r²SCAN+rVV10 with HSE06 band edges predicts that the iron interstitial in γ-InSe (remark: a lower state may be missing) has a highest stable charge state of 2 e and a lowest thermodynamically stable charge state of 0.00 e. ωB97M-V//ωB97X-D3(BJ) predicts that gaseous FeCpEt(CO)2 (name: dicarbonyl(cyclopentadienyl)(ethyl)iron) (remark: not checked against measurements; the double hybrid and the other functionals disagree) has an electron affinity E(optimized neutral) − E(optimized anion) of 0.26 eV. HSE06 ΔSCF on r²SCAN+rVV10 geometries predicts that a surface O atom (bonded to 3 Zr, and to Hf of the adsorbate; 0.8 Å below the adsorbate-free surface's top heavy atom) beside intact adsorbed Hf(NEtMe)4 on hydroxylated (-111) surface of monoclinic ZrO$_{2}$ with 4.5 bridging OH groups per nm² (coverage 0.75 × 10¹⁴ cm⁻²) (remark: its lab check passed, but had no case like this; at best metastable, as a reacted form is lower; a bond of the surface opens) has an E$_{B}$(O 1s) (adsorbate-free surface E$_{vac}$ = 0, calibrated to one experimental line) of 534.37 eV and an E$_{B}$(O 1s) − E$_{B}$(substrate O 1s) of -0.27 eV. r²SCAN molecular dynamics predicts that the recoil ejection of SiF from the surface of (2×1)-reconstructed silicon (100) surface with one fluorine atom bonded to each dimer atom (SiF as a whole, 7.925 eV at 50° off the outward normal, random open azimuth, 3 Si-Si bonds to substrate, Si 1.51 Å below the highest atom, lateral cell 1.18 nm², T 0 K, one MD run) (remark: may be off, as the trajectory didn't conserve energy well) has an outgoing polar angle θ$_{out}$ of SiF$_{2}$ at the point of escape of 38 °, a surface-parallel component of the SiF$_{2}$ translational energy at escape of 0.23 eV, a kinetic energy of the SiF$_{2}$ group about its centre of mass as it comes free of 0.57 eV, a lattice kinetic energy as the departing SiF$_{2}$ clears the slab of 0.93 eV and a maximum atomic displacement in the slab as the SiF$_{2}$ clears the surface of 1.74 Å. r2SCAN gives a Ga atom (with a share of the trapped electrons; neighbours O at 1.90, 1.90, 2.23 and 2.30 Å; nearest metal Ga at 2.62 Å; 1.48 Å from the defect) at an O vacancy (charge 0; the missing O was bonded to 2 Ga and 1 Zn; nearest metals Ga at 1.5 Å, Ga at 1.5 Å, Zn at 2.3 Å, Ga at 2.9 Å and Ga at 3.3 Å) in a-GaZnO (Ga:Zn = 2:1) (remark: a learned potential made the glass) a Δn$_{s}$ in the atomic sphere relative to the same atom without the defect of 0.11. PBEsol on rescaled r²SCAN geometries predicts that a freestanding (111) thin film (t = 2.31 nm) of tetragonal AlTi (P4/mmm, #123) (10 atomic layers thick, transport along [11-2] at 300 K, indices refer to the four-atom unit cell) (remark: not checked against measurements; a lower magnetic state may have been missed; functionals differ widely on its moments) has a G$_{ball}$/W (ΔE$_{F}$ = -0.2 eV) of 16.1 G₀/nm, a G$_{ball}$/W (ΔE$_{F}$ = -0.1 eV) of 15.5 G₀/nm, a G$_{ball}$/W (ΔE$_{F}$ = +0.1 eV) of 14.6 G₀/nm and a G$_{ball}$/W (ΔE$_{F}$ = +0.2 eV) of 15.2 G₀/nm. HSE06 on r²SCAN geometries gives an O atom (bonded to 1 Ga and 2 Zn at 1.84 to 2.02 Å) in amorphous indium gallium zinc oxide with an atomic ratio of In:Ga:Zn = 1:4:1 (undefected host, quenched structure no. 3) (remark: such values missed their lab check; a learned potential made the glass) a C_Q (e²qQ/h) of ¹⁷O of 3.51 MHz. PBEsol on r²SCAN geometries gives Sc in solid solution in hexagonal Pd$_{2}$Si (P-62m, #189) (Δμ$_{i}$ ≤ 0 and vacancy E$_{f}$ ≥ 0 as the only bounds on the rich limits, no limits from other compounds) (remark: the same calculation in r2SCAN missed its lab check) an equilibrium activation energy for diffusion by the Pd vacancy mechanism, relative to its most stable site (Pd-rich limit) of 4.42 eV and an equilibrium activation energy Q for diffusion via Pd vacancies in the Si-rich limit, measured from its lowest-energy site of 1.82 eV. rev-vdW-DF2 gives Al(CH3CH(CH2)CH3)3 adsorbed on Al/Ni-terminated NiAl(110) precovered with 1.8 CH3CH(CH2)CH3 per nm² (slab area 1.64 × 10⁻¹⁴ cm² per cell) (remark: an adsorbed state may be short-lived) a closest Al(ads)–Ni(surf) contact of 2.67 Å, a shortest bond from adsorbate Al to surface Al of 3.13 Å, a longest Al-C bond length in the adsorbate of 2.05 Å and a longest intra-adsorbate C-C bond length of 1.55 Å. HSE06 predicts that tungsten incorporated on the hafnium sublattice neighboring sulfur incorporated on the oxygen sublattice in baddeleyite-type HfO$_{2}$ (charge 0, spin 1, on the O site with 3 Hf at a mean 2.08 Å, about C1 symmetry, nucleus: S with 1 W at 2.28 Å and 2 Hf at 2.39 to 2.53 Å, part of the defect, 2.28 Å from the atom with the most spin) (remark: the isotropic part lacks core polarization) has a smallest-magnitude principal component of A(³³S) of -3.59 MHz, a ³³S A-tensor eigenvalue with the middle absolute value of -4.50 MHz and a largest-magnitude principal component of A(³³S) of -8.40 MHz. HSE06 (partly with r²SCAN force constants) + T-matrix predicts that Ag on C's site in 3C-SiC (F-43m) (charge +3) (remark: not checked against measurements; the defect's scattering is probably a little low; a charged defect's resonance can depend on the cell's size; from a small supercell, whose images affect the defect strongly) has a ν$_{res}$, lowest resonant scattering frequency of phonons, sharp or broad, from phase shifts of 1.8 THz. RPBE//rev-vdW-DF2 predicts that the splitting of surface-bound C$_{6}$H$_{6}$ into surface-bound cyclo[CCHCHCHCHCH] and one H adatom on the (100) face of iridium has an E$_{TS}$ − E$_{IS}$, with the adsorbed reactant as initial state of 1.41 eV and a transition-state energy referenced to the vapour-phase reactant of -0.01 eV.